First-principles data

YAu₂Cu₃O₆ (C2/m) | r2SCAN meta-GGA | average distance from the Au site to its 6 nearest neighbors: 2.297 Å